## beta-Nb2N in P-31m
r²SCAN results
average volume per atom: 13.5 Å³/atom